DFT results

crystal; method; remark; result
isolated cobalt adatom on the (100) surface of copper subjected to 3% tensile biaxial strain; transition-state theory on RPBE with r2SCAN+rVV10's prefactor; not checked against measurements; "per-path rate constant for hopping in the lowest-barrier direction at 25 °C 79 s⁻¹; per-path rate constant for hopping in the lowest-barrier direction at 100 °C 11000 s⁻¹; per-path rate constant for hopping in the lowest-barrier direction at 250 °C 3.1e+06 s⁻¹; per-path rate constant for hopping in the lowest-barrier direction at 400 °C 7.2e+07 s⁻¹"
a single Ir adatom on Ru(0001) under 3% of biaxial compression; transition-state theory on RPBE with r2SCAN+rVV10's prefactor; not checked against measurements; "per-path rate constant for hopping in the lowest-barrier direction at 25 °C 1.4e+06 s⁻¹; per-path rate constant for hopping in the lowest-barrier direction at 100 °C 2.4e+07 s⁻¹; per-path rate constant for hopping in the lowest-barrier direction at 250 °C 6.6e+08 s⁻¹; per-path rate constant for hopping in the lowest-barrier direction at 400 °C 4.1e+09 s⁻¹"
palladium adatom on graphene; transition-state theory on rev-vdW-DF2 with r2SCAN+rVV10's prefactor; "the same calculation in r2SCAN+rVV10 missed its lab check on barriers; only a scale, as the barrier is under 3 kT"; "per-path rate constant for hopping in the lowest-barrier direction at 25 °C 4.7e+11 s⁻¹; per-path rate constant for hopping in the lowest-barrier direction at 100 °C 6.2e+11 s⁻¹; per-path rate constant for hopping in the lowest-barrier direction at 250 °C 8.6e+11 s⁻¹; per-path rate constant for hopping in the lowest-barrier direction at 400 °C 1e+12 s⁻¹"
single Ru adatom on the Mo(110) surface alloy with 25 at.% Ti in the outermost layer; transition-state theory on RPBE with r2SCAN+rVV10's prefactor; "not checked against measurements; the added element's arrangement is assumed"; "per-path rate constant for hopping in the lowest-barrier direction at 25 °C 0.063 s⁻¹; per-path rate constant for hopping in the lowest-barrier direction at 100 °C 32 s⁻¹; per-path rate constant for hopping in the lowest-barrier direction at 250 °C 40000 s⁻¹; per-path rate constant for hopping in the lowest-barrier direction at 400 °C 2.1e+06 s⁻¹"
isolated Cu adatom on Ir(111) under 3% biaxial compressive strain; transition-state theory on RPBE with r2SCAN+rVV10's prefactor; "not checked against measurements; only a scale, as the barrier is under 3 kT"; "per-path rate constant for hopping in the lowest-barrier direction at 250 °C 1.4e+11 s⁻¹; per-path rate constant for hopping in the lowest-barrier direction at 400 °C 2.6e+11 s⁻¹"
single Cu adatom on the Co(0001) surface alloy with 25 at.% Ir in the outermost layer; transition-state theory on RPBE; "not checked against measurements; the added element's arrangement is assumed; only a scale, as the barrier is under 3 kT"; "per-path rate constant for hopping in the lowest-barrier direction at 100 °C 1.3e+11 s⁻¹; per-path rate constant for hopping in the lowest-barrier direction at 250 °C 2.7e+11 s⁻¹; per-path rate constant for hopping in the lowest-barrier direction at 400 °C 4e+11 s⁻¹"
single Mo adatom on the W(110) surface alloy with 25 at.% Zr in the outermost layer; transition-state theory on PBEsol with r2SCAN+rVV10's prefactor; "not checked against measurements; the added element's arrangement is assumed"; "per-path rate constant for hopping in the lowest-barrier direction at 25 °C 3.3e-24 s⁻¹; per-path rate constant for hopping in the lowest-barrier direction at 100 °C 7.1e-17 s⁻¹; per-path rate constant for hopping in the lowest-barrier direction at 250 °C 1.6e-08 s⁻¹; per-path rate constant for hopping in the lowest-barrier direction at 400 °C 0.00070 s⁻¹"
single Ir adatom on bare Ti-terminated TiN(111); transition-state theory on r2SCAN+rVV10 with rev-vdW-DF2's prefactor; "this method missed its lab check on barriers; the program warned about an electronic state; the slab's magnetism may be an artefact"; "per-path rate constant for hopping in the lowest-barrier direction at 25 °C 2.3e+06 s⁻¹; per-path rate constant for hopping in the lowest-barrier direction at 100 °C 3.4e+07 s⁻¹; per-path rate constant for hopping in the lowest-barrier direction at 250 °C 7.5e+08 s⁻¹; per-path rate constant for hopping in the lowest-barrier direction at 400 °C 4.2e+09 s⁻¹"
Rh monomer on Ta(100); transition-state theory on RPBE with r2SCAN+rVV10's prefactor; the same calculation in r2SCAN+rVV10 missed its lab check on barriers; "per-path rate constant for hopping in the lowest-barrier direction at 25 °C 1.4e-19 s⁻¹; per-path rate constant for hopping in the lowest-barrier direction at 100 °C 2.8e-13 s⁻¹; per-path rate constant for hopping in the lowest-barrier direction at 250 °C 4.1e-06 s⁻¹; per-path rate constant for hopping in the lowest-barrier direction at 400 °C 0.038 s⁻¹"
a single Mo adatom on bare CoSi2(111), ending in a Si-Co-Si trilayer; transition-state theory on r2SCAN+rVV10; this method missed its lab check on barriers; "per-path rate constant for hopping in the lowest-barrier direction at 25 °C 1.2e-29 s⁻¹; per-path rate constant for hopping in the lowest-barrier direction at 100 °C 3.4e-21 s⁻¹; per-path rate constant for hopping in the lowest-barrier direction at 250 °C 1.5e-11 s⁻¹; per-path rate constant for hopping in the lowest-barrier direction at 400 °C 3.2e-06 s⁻¹"